formula & system & functional & remark & barrier to hop into a neighbouring Mo vacancy [eV] \\
\hline
Ir substituted at the Mo position in non-crystalline Mo2C & mean value over the sites sampled & RPBE on r²SCAN geometries & not checked against measurements; a learned potential made the glass; sites were chosen for an easy hop of the host's atom & 0.78 \\